DFT results

formula, system, method, remark, calculated mean energy of the minority-spin Cd p level in the gap above the valence band edge [eV], calculated bottom of the minority-spin Cd p level in the gap above the valence band edge [eV], "calculated minority-spin Cd p gap-level top, E − E_VBM [eV]", occupancy of the minority-spin in-gap Cd p level [%], on-site Cd contribution to the minority-channel Cd p state in the forbidden gap [%]
"Cd-doped 4H-SiC (P6₃mc, 1.3×10²¹ cm⁻³, 2.78% of C sites substituted)", "neutral dopants periodically arranged on hexagonal sites (4 Si neighbors, symmetry 3m), undoped lattice constants from r2SCAN, SOC omitted", HSE06 on r2SCAN geometries, "not checked against measurements; another form is close in energy, and other methods may prefer it", 1.93, 1.80, 2.02, 100, 30